Calculated properties

| Formula | Case | Functional | Remark | Energy change on moving the solute from a substitutional site in bulk Si to the segregation site [eV] |
|---|---|---|---|---|
| B substituting for Si at the Σ3 (112)[1-10] symmetric tilt grain boundary in diamond-cubic Si | substituting on the most compressed Si site, charge 0, one solute atom per 1.45 nm² | r2SCAN | not checked against measurements; its zero is rough, as the thin grains aren't like the bulk; a carrier is delocalized, so it depends on the cell's size | -0.21 |